Calculated properties

Calculations on ScMgCo4B4 [I41/amd, #141] (spin-paired calculation) with r2SCAN yield a formation energy of -0.39 eV/atom. Calculations on GaAl7Ta16O48 [Fmmm] with r2SCAN yield a formation energy of -3.02 eV/atom. Calculations on lithium zinc thiophosphate [I-4, #82] with r2SCAN yield a formation energy of -0.79 eV/atom. With r2SCAN, we obtain for TaPd [P4/nmm, #129] a formation energy of -0.37 eV/atom. With r2SCAN, we obtain for InTaSe2 [P-6m2, #187] a formation energy of -0.71 eV/atom. With r2SCAN, we obtain for Eu2In3Al [P3m1] a formation energy of -0.57 eV/atom. Calculations on Ag2ZnSiS4 [Pc, #7] with r2SCAN yield a formation energy of -0.62 eV/atom. Calculations on Pd2Cu5Al [P4/mmm, #123] with r2SCAN yield a formation energy of -0.28 eV/atom. With r2SCAN+U, we obtain for ZrV3O9 [Cc, #9] a formation energy of -2.63 eV/atom. Calculations on Cd8Si8Sb15Se [C2, #5] with HSEsol yield a formation energy of 0.03 eV/atom. Calculations on LuSeBr [Pmmn, #59] with optB86b-vdW yield a formation energy of -1.84 eV/atom. Calculations on Ba2BiInS5 [Cmc21, #36] with r2SCAN yield a formation energy of -1.49 eV/atom. With r2SCAN+rVV10, we obtain for Bi4SeS5 [C2/m, #12] a formation energy of -0.35 eV/atom. With r2SCAN, we obtain for Zr2RhAu3 [P4mm] a formation energy of -0.71 eV/atom. Calculations on MgAl2Se4 [I-4, #82] with r2SCAN+rVV10 yield a formation energy of -1.15 eV/atom. With r2SCAN, we obtain for Ba3Al2Ge3 [Cmcm, #63] a formation energy of -0.59 eV/atom. With r2SCAN, we obtain for FePd6Au [P4/mmm, #123] a formation energy of -0.12 eV/atom. Calculations on Gd-123 [Pmmm, #47] with r2SCAN+U yield a formation energy of -2.07 eV/atom. Calculations on LaSb3O9 [Cmcm] with r2SCAN yield a formation energy of -2.01 eV/atom. With r2SCAN, we obtain for Gd5Te7 [C2/m] a formation energy of -1.63 eV/atom. With r2SCAN, we obtain for calcium yttrium aluminate [I4mm, #107] a formation energy of -3.50 eV/atom. Calculations on 2H-tantalum(IV) selenide (spin-paired calculation) with r2SCAN+rVV10 yield a formation energy of -0.93 eV/atom. Calculations on Li3Ni4CrO8 [C2/m] with r2SCAN yield a formation energy of -1.68 eV/atom. With r2SCAN, we obtain for Hf7Zn6 [I4/mmm, #139] a formation energy of -0.23 eV/atom.